Relaxed structures from a DFT study of the aqueous equilibrium [Ta(C2O4)(OH)4]⁻ ⇌ [TaO(C2O4)(OH)3]²⁻ + H⁺; ligand, in any protonation state: oxalate

They can include metastable forms and fragments. Learned potentials proposed many of the starting structures.

A dissolved species (2 C, 3 H, 8 O and 1 Ta atoms, charge -2, singlet), relaxed in B3LYP-D4 in a continuum of water:
14
pbc="F F F"
Ta 1.184 -0.121 0.033
O -0.391 -1.587 0.359
C -1.64 -1.277 0.352
O -2.571 -2.063 0.527
C -1.917 0.242 0.095
O -0.858 0.934 -0.072
O -3.081 0.657 0.071
O 0.831 -0.346 -1.921
O 1.006 0.367 1.958
O 2.482 -1.342 0.18
O 2.126 1.605 -0.29
H 2.408 1.796 -1.196
H 0.307 0.977 2.232
H 0.113 0.159 -2.328

A dissolved species (2 C, 5 H, 9 O and 1 Ta atoms, charge -2, singlet), relaxed in B3LYP-D4 in a continuum of water:
17
pbc="F F F"
Ta -0.459 0.19 0.647
O 0.588 -1.203 -0.77
C 1.272 -0.784 -1.767
O 1.848 -1.489 -2.599
C 1.326 0.766 -1.852
O 0.666 1.341 -0.92
O 1.958 1.33 -2.749
O -1.883 0.088 -0.751
O -0.909 -1.719 1.207
O -1.409 0.342 2.429
O -0.927 2.14 0.836
O 1.323 0.207 1.525
H -1.979 -0.737 -1.249
H -0.522 -2.347 0.579
H -1.54 -0.539 2.809
H -1.5 2.304 1.598
H 2.146 0.11 1.025

A dissolved species (2 C, 3 H, 8 O and 1 Ta atoms, charge -2, singlet), relaxed in B3LYP-D4 in a continuum of water:
14
pbc="F F F"
Ta -0.827 0.612 -0.381
O 1.336 -0.13 -0.299
C 1.615 -1.139 0.432
O 2.729 -1.649 0.591
C 0.373 -1.742 1.17
O -0.729 -1.121 0.93
O 0.494 -2.724 1.902
O -0.132 1.68 1.174
O -0.921 -0.669 -1.914
O -2.581 0.819 -0.122
O -0.318 2.06 -1.65
H -0.805 2.116 1.715
H -0.105 -1.047 -2.271
H -0.131 2.934 -1.278

A dissolved species (2 C, 3 H, 8 O and 1 Ta atoms, charge -2, singlet), relaxed in B3LYP-D4 in a continuum of water:
14
pbc="F F F"
Ta 0.99 0.169 -0.033
O -0.345 -1.537 0.181
C -1.62 -1.399 0.277
O -2.431 -2.316 0.401
C -2.103 0.09 0.226
O -1.152 0.932 0.099
O -3.308 0.347 0.308
O 0.494 0.154 -1.988
O 0.842 0.406 1.958
O 2.436 -0.868 -0.116
O 1.681 2.028 -0.18
H 1.91 2.354 -1.062
H 1.522 -0.017 2.502
H 1.084 -0.343 -2.572

A dissolved species (2 C, 3 H, 8 O and 1 Ta atoms, charge -2, singlet), relaxed in B3LYP-D4 in a continuum of water:
14
pbc="F F F"
Ta -0.206 -0.217 -0.958
O -0.075 -0.138 3.349
C 0.026 -0.001 2.126
O -0.577 -0.688 1.233
C 0.971 1.106 1.544
O 0.995 1.154 0.261
O 1.611 1.838 2.301
O 1.339 -1.484 -0.642
O -1.689 1.108 -0.582
O 0.333 0.447 -2.516
O -1.459 -1.675 -1.395
H 2.11 -1.378 -1.217
H -1.762 1.858 -1.188
H -1.615 -1.93 -2.316

A dissolved species with 12 outer waters (2 C, 27 H, 20 O and 1 Ta atoms, charge -2, singlet), relaxed in B3LYP-D4 in a continuum of water:
50
pbc="F F F"
Ta 0.699 -0.435 0
O -0.386 -2.302 0.054
C -1.656 -2.384 -0.121
O -2.309 -3.426 -0.125
C -2.344 -1.001 -0.347
O -1.524 -0.023 -0.325
O -3.563 -0.92 -0.533
O 0.65 -0.502 -2.004
O 0.225 -0.026 1.843
O 2.239 -1.342 0.251
O 1.309 1.483 -0.172
H 1.8 1.666 -0.999
H -0.353 0.719 2.136
H -0.018 -0.003 -2.531
O -1.076 2.263 2.677
H -0.936 2.786 1.857
H -0.297 2.497 3.236
O 2.958 -3.686 -0.853
H 3.913 -3.653 -1.013
H 2.743 -2.823 -0.407
O 3.881 -0.497 2.245
H 4.792 -0.621 1.939
H 3.314 -0.853 1.512
O -0.399 3.514 0.257
H 0.075 4.358 0.271
H 0.287 2.815 0.081
O 2.937 2.119 1.977
H 3.345 1.237 2.141
H 2.348 1.952 1.202
O 1.285 2.744 4.046
H 1.918 2.535 3.308
H 1.466 3.667 4.28
O -1.083 1.027 -3.536
H -0.549 1.6 -4.107
H -1.493 1.633 -2.871
O -5.916 -2.23 0.123
H -6.386 -1.58 0.669
H -5.071 -1.788 -0.12
O 1.419 -2.923 -3.107
H 1.983 -3.272 -2.384
H 1.114 -2.054 -2.757
O -4.529 -4.253 1.482
H -3.698 -4.057 1.009
H -5.145 -3.59 1.099
O 2.609 1.293 -2.766
H 2.012 0.521 -2.619
H 3.5 0.951 -2.6
O -2.275 2.378 -1.451
H -1.659 2.969 -0.966
H -2.155 1.522 -0.98

A dissolved species with 12 outer waters (2 C, 27 H, 20 O and 1 Ta atoms, charge -2, singlet), relaxed in B3LYP-D4 in a continuum of water:
50
pbc="F F F"
Ta 0.456 0.162 0.313
O -1.257 -1.028 1.005
C -2.416 -0.516 1.155
O -3.418 -1.123 1.554
C -2.492 0.999 0.79
O -1.368 1.511 0.502
O -3.585 1.59 0.79
O -0.296 -0.052 -1.524
O 0.666 0.772 2.184
O 1.525 -1.293 0.295
O 1.65 1.61 -0.297
H 1.799 1.763 -1.261
H 1.508 0.524 2.633
H -0.843 0.648 -1.952
O -3.467 3.382 -1.336
H -4.35 3.388 -1.735
H -3.559 2.834 -0.524
O 3.639 -1.239 -1.377
H 2.87 -1.233 -0.744
H 3.932 -0.316 -1.413
O 1.599 -0.691 -3.371
H 0.867 -0.552 -2.714
H 2.341 -1.016 -2.823
O 2.057 2.003 -3.005
H 2.973 2.24 -3.214
H 1.966 1.055 -3.273
O 3.185 -2.397 2.151
H 4.013 -2.484 1.63
H 2.53 -2.063 1.487
O -6.063 0.819 -0.365
H -6.289 0.07 0.225
H -5.191 1.1 -0.023
O -3.202 -3.813 2.247
H -4.046 -4.003 2.682
H -3.258 -2.861 2.004
O -6.206 -1.234 1.572
H -5.227 -1.169 1.601
H -6.382 -2.133 1.257
O 5.384 -2.5 0.376
H 4.842 -2.039 -0.31
H 6.078 -1.866 0.612
O -1.676 1.941 -2.878
H -2.31 2.474 -2.337
H -0.972 2.563 -3.119
O 4.075 1.565 0.963
H 3.212 1.585 0.474
H 4.635 0.961 0.453
O 3.209 0.167 3.228
H 3.598 0.671 2.476
H 3.264 -0.774 2.935
